Computed values

compound & space group & case & theory & remark & result \\
\hline
α-cristobalite SiO2(101) with 4.9 single silanols per nm² & - & O atom (in C2H7O3Si; bonded to 2 O) of the adsorbed product of the step O-SiHMe2* + O3 → O-SiMe2(OOOH)* (earlier: SiH2Me2 binds at O-H and loses H as H2), coverage 0.61 per nm² & HSE06 ΔSCF on r2SCAN+rVV10 geometries & not checked against measurements; the product may have lower forms; less sure, as electrons probably drifted into a level that the hole pulls down & core-level shift of O 1s with respect to the O bonded to 2 O in gaseous O$_{3}$ -6.69 eV \\
gaseous SnCl2(NH3) & - & name: amminedichlorotin & binary-encounter-Bethe (BEB) theory on Hartree-Fock orbitals with an ωB97M-V threshold & this method missed its lab check & maximum total electron ionization cross section σ$_{max}$ 13.5 Å² \\
bilayer GaSe-type Ga$_{2}$SeTe, AbbA CbbC stacking, top layer flipped relative to the bottom one so that Se faces Se, top layer Se-Ga-Ga-Te from the bottom & - & stacking listed bottom to top, anions in uppercase & rev-vdW-DF2 & not checked against measurements; sensitive to the choice of valence shells & relative energy with respect to AbbA BaaB stacking -14.09 meV per unit cell; vdW gap d$_{vdW}$ (atomic plane to atomic plane) 3.044 Å \\
hydroxylated alpha-phase Al$_{2}$O$_{3}$ (0001) with 15.3 × 10¹⁴ bridging OH groups per cm² & - & surface O atom (bonded to H and 2 Al, and to Al of the adsorbate; donating 2 H bonds to O; 0.1 Å above the adsorbate-free surface's top heavy atom) beside the adsorbed product of the step O-AlMe(OiPr)* + O3 → O-AlMe(OCMe2-OOOH)* (earlier: AlMe2(OiPr) monomer binds at O-H and loses Me as CH4), surface coverage 0.73 nm⁻² & r2SCAN+rVV10 & the product may have lower forms & d(O–H) 0.98 Å; minimum O–Al bond length 1.86 Å; length of the longest oxygen–aluminum bond 2.21 Å; oxygen–aluminum bond distance to the adsorbate 1.90 Å; shortest H···acceptor distance for H-bonds donated to O 1.95 Å \\
Ga-La co-doped h-BN-like AlN (4.17% Ga, 4.17% La of cation sites), constrained to be planar & - & stress-free, Al$_{44}$Ga$_{2}$La$_{2}$N$_{48}$ SQS supercell, one configuration & r2SCAN & not checked against measurements & energy referenced to the wurtzite polymorph 285.4 meV per formula unit \\
Ir(100) + 3.4 Cl/nm² (adsorbed on the bare surface) & - & reaction Cl(g) → Cl(surface), simulation cell with a 1.18 nm² cross-section parallel to the surface & RPBE//r2SCAN+rVV10 & r2SCAN+rVV10 missed its lab check & mean differential reaction energy over the range from zero to this coverage -2.89 eV \\
aluminum nitride & - & substitutional magnesium impurity at the aluminum site paired with hydrogen at an interstitial site, N↑ − N↓ equivalent to 0 μB at q = 0 and 1 μB at q = -1, higher-lying local minimum at q = -1 & HISS & one charge is never the lowest (negative U); from an extrapolated curve; such values missed their lab check & E(q = -1, R$_{eq}$ of q = 0) − E(q = -1, R$_{eq}$ of q = -1) 1.96 eV \\
amorphous InZnO_x (In/Zn = 1/2) & - & Zn atom (bonded to 4 O; 3.71 Å from the defect) at an O vacancy holding one H (charge +1; as H on metal; the missing O was bonded to 4 Zn; nearest metals Zn at 1.9 Å, Zn at 1.9 Å, Zn at 2.0 Å, Zn at 2.5 Å and Zn at 3.5 Å) & LAK on r2SCAN geometries & such values missed their lab check; a learned potential made the glass & ⁶⁷Zn NQCC (C_Q) 17.6 MHz \\
bare CoSi2(111), ending in a Si-Co-Si trilayer & - & ordered monolayer of the carboxylic acid C11H5F17O2 (R-COOH → RCOO* + ½ H2, R = 1H,1H,2H,2H-perfluorodecyl), 2.34 × 10¹⁴ molecules/cm², 2 per cell & rev-vdW-DF2 & this kind of calculation missed its lab check & adlayer thickness from the outermost atom of the uncoated surface to that of the adsorbates, disregarding hydrogen 10.9 Å \\
the reaction Rh(C2H4)2(Cp)* → Rh(C2H4)2* + (Cp)* on Rh(211) precovered with 7.9 NH per nm² & - & 1.78 nm² cell & harmonic transition-state theory on rev-vdW-DF2 & this method missed its lab check on clean surfaces' barriers; may be too fast, as any rise to the separated fragments isn't counted & log₁₀ of the forward rate constant k$_{f}$ (s⁻¹) at 200 °C 1.5; log₁₀ of the forward rate constant k$_{f}$ (s⁻¹) at 300 °C 3.1; log₁₀ of the forward rate constant k$_{f}$ (s⁻¹) at 400 °C 4.2 \\
bare monoclinic HfO2(001) & - & Cl atom (bonded to Ta; Cl-Ta 2.31 Å) of intact adsorbed TaCl5, coverage 0.95 per nm² & r2SCAN ΔSCF on r2SCAN+rVV10 geometries & its lab check passed, but had no case like this; the surface is metastable, as it has a lower form; at best metastable, as a reacted form is lower & Cl 2p3/2 binding energy (referenced to the vacuum level of the adsorbate-free surface, calibrated to one measured line) 204.50 eV \\
isolated GaN(10-10) slab of 6 cation planes built from the P6_3mc wurtzite phase & - & 1 Y_Ga in a bare 2×1 cell of 33 Å², dopants in the first cation layer & PBEsol on r2SCAN+rVV10 geometries & not checked against measurements & solution energy (taking up rock-salt YN and giving off wurtzite GaN) 0.337 eV per Y; dopant-induced shift in the vacuum-level step ΔE$_{vac}$ (dopant side minus far side) -2.17 eV \\
InGaZnO$_{4}$ (amorphous, low density, 4.75 g/cm³) & - & Zn atom (bonded to 4 O; 2.49 Å from the defect) at an O vacancy (charge 0; the missing O was bonded to 2 In and 1 Ga; nearest metals In at 1.5 Å, Ga at 1.7 Å, Zn at 2.5 Å, In at 2.7 Å and Ga at 3.0 Å) & r2SCAN & such values missed their lab check; a learned potential made the glass; includes a lasting rearrangement of the glass; the sign means little, as η is near 1 & ⁶⁷Zn NQCC (C_Q) -16.0 MHz; electric-field-gradient (EFG) asymmetry η 0.97 \\
alpha-quartz GeO2 & P3121 & Sn migration by the interstitial mechanism, path: the lowest for long-range travel along one line, charge +4 & r2SCAN & depends on the cell's size; a rival form or path lies close; not checked against measurements & lowest principal value of the migration dipole tensor, P$_{saddle}$ − ⟨P$_{ground}$⟩ with the ground state averaged over its orientations (positive when it dilates the lattice) -4.5 eV; ΔP$_{2}$ (ΔP$_{1}$ ≤ ΔP$_{2}$ ≤ ΔP$_{3}$), principal values of the saddle-point elastic dipole minus the orientation-averaged ground-state dipole, positive = expansive 2.8 eV; max. principal value of the migration dipole tensor, transition state minus orientational average of the ground state (> 0 for expansion) 4.9 eV \\
reaction SiF$_{4}$* → SiF$_{3}$* + F* on Si-terminated Mo$_{3}$Si(110) precovered with 14.8 F per nm² & - & 1.35 nm² of surface per periodic cell & harmonic transition-state theory on RPBE//rev-vdW-DF2 & the surface itself rearranges; the layer rearranges into a lower form than its reference; the layer has a lower arrangement that the search missed; the barrier may be too high, as the path starts above the reactants' lowest state; counts from the reactant's rearranged layer; the top may be too high, as its layer is in a higher form than the reactant's; may include a further rebuilding of the surface & log₁₀ of the forward rate constant k$_{f}$ (s⁻¹) at 200 °C -27.0; log₁₀ of the forward rate constant k$_{f}$ (s⁻¹) at 300 °C -20.4; log₁₀ of the forward rate constant k$_{f}$ (s⁻¹) at 400 °C -15.7 \\
Ge adatom on W(100) & - & - & r2SCAN+rVV10 & the slab's magnetism may be an artefact & minimum adatom–W distance in the ground-state adsorption geometry 2.61 Å; height above the topmost atom of the clean surface at the most stable adsorption site 1.28 Å; q$_{Bader}$ at the most stable adsorption site -0.69 e; adatom local spin magnetic moment, magnitude, by Hirshfeld analysis at the energetically most favourable site 0.00 μB \\
Ru(0001), with a quarter layer of O in hcp hollows (2×2) & - & O atom (in C12H9Co2O6; bonded to C; O-C 1.18 Å) of reacted dicobalt hexacarbonyl tert-butylacetylene (split into C12H9Co2O6 (on O and Ru) and H (on Ru)), coverage 0.57 per nm² & RPBE ΔSCF on r2SCAN+rVV10 geometries & its lab check passed, but had no case like this; other products may be lower & O 1s core-level binding energy (CLBE, Fermi-level reference, aligned to one measured peak) 531.05 eV \\
gaseous Ir(O)H & - & name: hydridooxoiridium & G0W0@ωB97X-D3(BJ)//ωB97X-D3(BJ) & not checked against measurements & vertical ionization energy from occupied level 1 (counted from the HOMO, degenerate levels as one) 8.9 eV; vertical ionization energy from occupied level 2 (counted from the HOMO, degenerate levels as one) 9.4 eV; vertical ionization energy from occupied level 3 (counted from the HOMO, degenerate levels as one) 9.5 eV; vertical ionization energy from occupied level 4 (counted from the HOMO, degenerate levels as one) 9.6 eV; vertical ionization energy from occupied level 5 (counted from the HOMO, degenerate levels as one) 10.0 eV; vertical ionization energy from occupied level 6 (counted from the HOMO, degenerate levels as one) 10.4 eV \\
ScAl & Pm-3m & - & RPBE on rescaled r2SCAN geometries & not checked against measurements & ballistic conductance per cross-sectional area of the bulk crystal for [110] transport at 300 K 0.388 ×10¹⁵ S/m² \\
the gas-phase ligand exchange TiBr4 + Ga(CH3)3 → Ti(CH3)Br3 + Ga(CH3)2Br & - & - & transition-state theory with Eckart tunneling on r2SCAN-D4//ωB97X-D3(BJ) & not checked against measurements & log10 k$_{HPL}$ at 100 °C (k in cm³/molecule/s) -18.3; log10 k$_{HPL}$ at 200 °C (k in cm³/molecule/s) -17.6; log10 k$_{HPL}$ at 300 °C (k in cm³/molecule/s) -17.1; log10 k$_{HPL}$ at 400 °C (k in cm³/molecule/s) -16.7 \\
•Si≡C3 center with Cl added close to the SiO$_{2}$/4H-SiC{0001} interface of model 2 & - & d = 0.8 Å into 4H-SiC, interface 1: SiO$_{2}$/Si-face 4H-SiC(0001) & HISS & one site in one model; shallow levels aren't counted; a lower structure may be missing & stable charge state across the 4H-SiC band gap 0.00 e \\
HfO$_{2}$:(Sc,H) in the polar Pca2₁ phase, 6.25% cation-site Sc and 3.12% anion-site H & - & stress-free, one Hf$_{30}$Sc$_{2}$O$_{62}$H$_{2}$ SQS, most favourable unconstrained ferroelectric reversal path identified in a cell of 32 f.u. & HSE06 on r2SCAN+rVV10 geometries & not checked against measurements & polarization reversal barrier 59.6 meV per formula unit \\
clean tantalum (110) surface & - & ordered monolayer of the phosphonic acid C18H39O3P (R-PO(OH)2 → RPO3* + H2, R = octadecyl), 5.21 × 10¹⁴ molecules/cm², 2 per cell & BEEF-vdW on rev-vdW-DF2 geometries & not checked against measurements & SAM formation energy per molecule vs the unfunctionalized surface and gas-phase precursor (negative if exothermic) -4.19 eV; work function of the bare surface 5.01 eV \\
amorphous Ti60Si15N25 & - & melt-quenched & PBEsol & a learned potential made the glass & typical distance from each Si atom to its closest Si neighbor 2.66 Å; typical interatomic distance from silicon to the closest nitrogen 3.23 Å; typical interatomic distance from silicon to the closest titanium 2.52 Å; typical distance from each N atom to its closest N neighbor 2.74 Å; typical interatomic distance from nitrogen to the closest titanium 1.99 Å; typical distance from each Ti atom to its closest Ti neighbor 2.71 Å \\
A-type lanthanum oxide & - & substitutional yttrium impurity at the lanthanum site paired with a substitutional zirconium impurity at the lanthanum site, charge -1, atom: Zr with 5 O at 2.08 to 2.16 Å, part of the defect & r2SCAN ΔSCF & such values missed their lab check, which had only other elements & ΔE$_{B}$(Zr 3d) relative to Zr_La (q = +1) -1.74 eV; initial-state term of ΔE$_{B}$(Zr 3d) (reference: Zr on the La site, defect charge +1) -0.97 eV; final-state contribution to the Zr 3d core-level shift relative to Zr on the La site in charge state +1 -0.77 eV \\
RuO$_{4}$ adsorbed on fluorinated rutile TiO$_{2}$(110) with 5.2 terminal and 5.2 bridging F per nm² & - & associative (non-dissociative) adsorption at 0.87 nm⁻² & r2SCAN+rVV10 & the surface is metastable, as it has a lower form & energy cost of deforming the surface to its adsorbed geometry 0.01 eV; ΔE$_{def}$ of the adsorbate 0.00 eV; interaction energy of adsorbate and substrate frozen in their adsorbed geometries -0.39 eV; nonlocal dispersion contribution to the adsorption energy -0.23 eV; zero-point energy change upon adsorption (ΔZPE) 0.02 eV; highest harmonic ν̃ of the adsorbate 987 cm-1 \\
Cl on O's site in amorphous Ga-Zn oxide (Ga:Zn = 5:1) & - & at an O site originally bonded to Ga at 1.81 Å, Ga at 1.92 Å, Zn at 2.02 Å & r2SCAN & a learned potential made the glass; not checked against measurements; one site in one model & reaction energy ΔE for V_O (charge 0) + ½Cl$_{2}$ → filled site (charge +1) with E$_{F}$ at the conduction band minimum (negative if favourable) -1.22 eV; reaction energy ΔE for V_O (charge +2) + ½Cl$_{2}$ → filled site (charge +1) with E$_{F}$ at the conduction band minimum (negative if favourable) -2.01 eV \\
amorphous InGaO_x (In/Ga = 3/1) & - & Ga atom (bonded to 4 O; to 5 O without the defect; 3.69 Å from the defect) at interstitial H (charge -1; as H on metal; nearest metals In at 1.8 Å, Ga at 2.1 Å, In at 2.7 Å, In at 2.9 Å and In at 3.3 Å) & r2SCAN & such values missed their lab check; a learned potential made the glass; usually not the lowest form at this charge & C_Q(⁷¹Ga) 16.6 MHz; electric-field-gradient (EFG) asymmetry η 0.81 \\
vacuum-separated Hf$_{0.5}$Zr$_{0.5}$O$_{2}$ (010) slab containing 5 cation planes and constructed from the non-centrosymmetric orthorhombic structure (space group Pca2_1) & - & P ∥ c, alternating Hf/Zr planes, unpassivated & LDA on r2SCAN+rVV10 geometries & not checked against measurements; it may have no barrier to the lower form; only metastable & E$_{surf}$ (mean of both faces) 2.15 J/m^2; E − E(bulk monoclinic P21/c) 756.7 meV per cation; absolute vacuum-level difference between the two surfaces 0.17 eV \\
amorphous multicomponent oxide with In, Ga and Zn cations in a mole ratio of 2:1:3 & - & O atom (neighbours Zn at 1.89 Å (which has 3 O), Ga at 1.90 Å (5 O), In at 2.12 Å (6 O)), quenched, defect-free, sample ID 7, 1 eV broadening applied, energy calibrant: measured ZnO peak & r2SCAN with half a core hole & such values missed their lab check; a learned potential made the glass & O K-edge absorption threshold (taken at a cross-section of 0.25 Mb) 531.75 eV; spectral centroid E$_{c}$ of the oxygen K-edge absorption in the range 528 to 548 eV 538.77 eV; O K-edge XAS peak position (1st of 5 peaks) 533.5 eV; O K-edge NEXAFS peak energy (2nd peak out of 5) 536.3 eV; O K-edge photoabsorption peak location (no. 3 of 5) 538.3 eV; O K-edge NEXAFS peak position (4th of 5) 540.6 eV \\
reaction cyclo[C(CH2)CCHCHCH]* → cyclo[CCCHCHCH]* + CH2* on Si-terminated ZrSi2(021) (axes c < a < b) & - & - & harmonic transition-state theory on RPBE//rev-vdW-DF2 & the barrier may be far too high, as the path may not begin at the reactant's lowest pose & log₁₀ of the forward rate constant k$_{f}$ (s⁻¹) at 200 °C -0.2; log₁₀ of the forward rate constant k$_{f}$ (s⁻¹) at 300 °C 2.3; log₁₀ of the forward rate constant k$_{f}$ (s⁻¹) at 400 °C 4.0; log₁₀(k_−1/s⁻¹), reverse step, per site with θ = 1 for each reacting adsorbate, T = 300 °C 1.0 \\
a 4-atom Zn cluster on bare GaAs(110) & - & lowest form found, unreacted with the surface & HSE06+D3(BJ)//r2SCAN+rVV10 & the same calculation in r2SCAN+rVV10 missed its lab check; the flat form isn't level & E$_{b}$ = [n E$_{adatom}$/slab − E$_{cluster}$/slab − (n − 1) E$_{slab}$]/n -0.01 eV; cohesive energy per atom of the adsorbed cluster, including its bonding to the surface, vs. free atoms (positive = bound) 0.97 eV; fragmentation energy into adsorbed clusters of 2 and 2 atoms 0.18 eV \\